| crystal | symmetry | case | theory | remark | result | measured |
|---|---|---|---|---|---|---|
| orthorhombic Pb₂Sn₂Se₃Te | Amm2 | - | rVV10 | - | mean atomic volume 30.3 Å³/atom | - |
| trigonal Ga₂TeS | P3̄m1 | 2D sheet, 4-layer stack | DFT (LDA) | - | m_e* 0.14 m_0 | - |
| TaWN2 | P3m1 | (11-20) surface, 4.5 Å film | DFT (r2SCAN) | - | work function 3.65 eV | - |
| wurtzite BeO | - | Ni_{Be} center, 1 out of 36 | hybrid DFT (HSE06) | doubtful: the run may have ended in a false, metastable or unconverged electronic or spin state | computed largest eigenvalue gap in the neighborhood of the Fermi level 3.050 eV | undoped BeO (P63mc): band gap 10.6 eV |